Simulation summary

Ga2AlPAs2 (space group Imm2) by RPBE → directionally averaged hole effective mass (harmonic mean) 0.161 m₀
HfVN2 (space group P-6m2) by SevenNet-0 (machine-learned potential) → atomic volume 10.2 Å³/atom
In2Ge2O7 (space group Fd-3m), at 4.5 GPa by DFT-PBEsol → ε_s 18.0
ordered Hf₀.₅Ti₀.₅Se₂ (space group Cmmm, no. 65), uniaxially strained by +4.5% along [100] by DFT-r2SCAN → longest Hf bond length in the first coordination shell 2.848 Å, mean lateral strain ε_lat -0.612 %